DFT results

- 4H-SiC, Mg_Si–P_C complex: r²SCAN binding energy Eb (positive means attraction) for Mg_Si[+] + P_C[+] → (Mg_Si–P_C)[2+] 0.23 eV, binding energy Eb (positive means attraction) for Mg_Si[0] + P_C[+] → (Mg_Si–P_C)[+] 0.48 eV, binding energy Eb (positive means attraction) for Mg_Si[-] + P_C[+] → (Mg_Si–P_C)[0] 0.75 eV, binding energy Eb (positive means attraction) for Mg_Si[2-] + P_C[+] → (Mg_Si–P_C)[-] 1.05 eV
- Cs3La(N3)6 [P-1], (001) slab, N-terminated, with N and CsN beneath, from the bulk band edges: HSE06 E_vac − E_VBM 5.7 eV
- anorthite (CaAl2Si2O8) [P-1], B_Si defect, 2i site at (0.4, 0.76, 0.45), under the growth conditions most favorable for the defect: r²SCAN with HSE06 band edges (remark: further charges may be stable) formation energy E_f of the defect with charge 0 for a Fermi level at the top of the valence band 2.19 eV, formation energy E_f of the defect with charge -1 for a Fermi level at the top of the valence band 4.30 eV
- μ-W6Fe7, (0001) slab, terminated by 3 Fe, with W beneath and, on the other side, W-terminated, with Fe beneath: r²SCAN mean specific surface energy 3.10 J m⁻², average isotropic surface stress (positive = tensile) 1.3 N/m
- monoclinic HfO2 [P2_1/c], Ba_Hf–Ca_Hf complex: r²SCAN (remark: the host may rearrange around Ba_Hf–Ca_Hf(-2)) metastable ε(-/2-) − Ev 0.52 eV, metastable ε(2-/3-) − Ev 1.45 eV
- Zr2Pt2GaBi [I-42d], Sb_Bi defect, at the allowed chemical potentials that minimize its formation energy: r²SCAN with HSE06 band edges formation energy with the Fermi level at midgap -0.03 eV
- hexagonal La2O3, vacancy-mediated La self-diffusion, q = -3: CCSD(T) embedded in RPA+ (remark: not checked against measurements) activation energy for one hop over the second-shortest distance (3.85 Å) 1.74 eV
- ThCr2Si2-type SrCo2P2 [I4/mmm], (101) surface, ending in P over Co: r²SCAN μ_loc (topmost Co atoms) 1.02 Bohr magnetons
- ordered GaAs0.75P0.25 [P-43m], C_As defect, at the allowed chemical potentials that minimize its formation energy: r²SCAN with HSE06 band edges formation energy with the Fermi level at midgap 1.30 eV
- ordered ScSe0.5S0.5 [R3m], (01-12) slab, Se-terminated, with Sc beneath: r²SCAN work function φ 3.7 eV
- Cu2MgSiSe0.417S3.583 [Pmn21], random alloy: r²SCAN ΔH_mix 2.6 meV/atom, regular solution parameter Ω 0.056 eV per shared site, volumetric mass density 3.58 g/cc, relative excess volume V^E/V_Vegard -0.1 %
- LaMg2Ni [Cmcm], (010) slab, La-terminated, with 2 Mg beneath: r²SCAN surface energy σ 0.9 J m⁻²
- Mn3Ag0.25Cu0.75N [Pm-3m], random alloy: r²SCAN mean Mn–Ag NN distance 2.83 Å, mean Mn–Cu NN distance 2.79 Å
- Al2SiTe [I-42d], Mg on Al's site, in the growth that favours it most: r²SCAN+rVV10 with HSE06 band edges (remark: further charges may be stable) formation energy E_f of the defect with charge 0 for a Fermi level at the top of the valence band 1.84 eV, formation energy E_f of the defect with charge -1 for a Fermi level at the top of the valence band 2.36 eV
- Tb3CuSiSe7 [P6_3], V_Si defect: HSE06 (remark: further charges may be stable; 4f levels left out) ε(2+/+) − Ev 0.74 eV, Ec − ε(2+/+) 1.61 eV, ε(+/0) − Ev 0.84 eV, Ec − ε(+/0) 1.51 eV, ε(0/2-) − Ev 1.07 eV, Ec − ε(0/2-) 1.28 eV
- wurtzite MgTe, Te_i defect: HSE06 ε(2+/+) − Ev 0.46 eV, Ec − ε(2+/+) 2.92 eV, ε(+/0) − Ev 0.55 eV, Ec − ε(+/0) 2.83 eV, ε(0/2-) − Ev 2.41 eV, Ec − ε(0/2-) 0.96 eV
- tetradymite (Bi2Te2S) [R-3m], Te on Bi's site: r²SCAN+rVV10 with HSE06 band edges (remark: further charges may be stable) unpaired-electron count n_unp at a net charge of +1 0.00, unpaired-electron count n_unp at a net charge of 0 1
- C5H9CdClN2S3 [P-1], (010) surface, ending in S over C, H, H and H, from the bulk band edges: HSE06 conduction band minimum below the vacuum level 2.4 eV
- SmAgSi [P-62m], (10-10) surface, ending in half a plane of SmAgSi over Ag: r²SCAN surface energy σ 1.4 J m⁻²
- chalcopyrite AgInTe2, V_In defect, at the allowed chemical potentials that minimize its formation energy: r²SCAN+rVV10 with HSE06 band edges (remark: further charges may be stable) formation energy with the Fermi level at midgap 1.63 eV
- Fe2BP3O12 [P6_3/m], (10-11) slab, terminated by O (out of FePO2), with O, FePO (out of FePO2) and O beneath: r²SCAN+U occupied surface-state energy referenced to the valence band top 0.30 eV, unoccupied surface-state position below the conduction band edge 0.68 eV, direction-averaged surface stress (tensile positive) 1.1 N/m
- BeCdSi2As4 [I-4]: r²SCAN ΔHf -0.2 eV atom⁻¹
- Ba3Co10O17 [R-3m], neutral O vacancy, site 9e at 0.5 0 0, O-rich: r²SCAN+U formation energy of the unrelaxed defect 1.81 eV, ΔM_tot 1.3 Bohr magnetons
- luzonite-type In0.75Ga0.25As [P-43m], Mg_Ga defect: r²SCAN+rVV10 with HSE06 band edges ε(0/-) − Ev 0.03 eV, Ec − ε(0/-) 0.55 eV
- BeCdGe2P4 [I-4], V_Be defect: HSE06 (remark: further charges may be stable) ε(0/2-) − Ev 0.74 eV, Ec − ε(0/2-) 0.98 eV
- double perovskite Sr2CuTeO6, V_Te[0] defect, at the Te-rich extreme: r²SCAN formation energy 8.9 eV
- ordered Hf0.75Zr0.25S2 [R-3m], V_Zr defect: HSE06 ε(2+/0) − Ev 0.60 eV, Ec − ε(2+/0) 1.10 eV, ε(0/2-) − Ev 1.14 eV, Ec − ε(0/2-) 0.56 eV, ε(2-/4-) − Ev 1.52 eV, Ec − ε(2-/4-) 0.18 eV
- NdFe2Si2 [I4/mmm], (101) slab, Fe-terminated, with Si beneath: r²SCAN work function φ 4.4 eV
- Ga2GeO5 [Pnnm], V_O[0] defect, 4g site at (0.1, 0.6, 0), under O-rich conditions: r²SCAN formation energy 3.6 eV
- Sr4Hf3SnO12 [P-1], Pm_Sr defect, 2i site at (0.01, 0.52, 0.25): r²SCAN with HSE06 band edges unpaired electron count excluding 4f shells at charge +1 0.00, unpaired electron count excluding 4f shells at charge 0 1, unpaired electron count excluding 4f shells at charge -1 0.00
- Cu2CdSiSe2S2 [C2], F on Se's site, in the growth that favours it most: r²SCAN with HSE06 band edges (remark: further charges may be stable) formation energy E_f of the defect with charge +1 for a Fermi level at the top of the valence band 0.54 eV, formation energy E_f of the defect with charge 0 for a Fermi level at the top of the valence band 2.24 eV, formation energy E_f of the defect with charge -1 for a Fermi level at the top of the valence band 3.88 eV
- SiSe2 [P2_1/c], As_Si defect, 4e (0.34, 0.15, 0.72), under optimal growth conditions for forming this defect: r²SCAN+rVV10 with HSE06 band edges formation energy E_f of the defect with charge +1 for a Fermi level at the top of the valence band -0.23 eV, formation energy E_f of the defect with charge 0 for a Fermi level at the top of the valence band 0.61 eV, formation energy E_f of the defect with charge -1 for a Fermi level at the top of the valence band 2.29 eV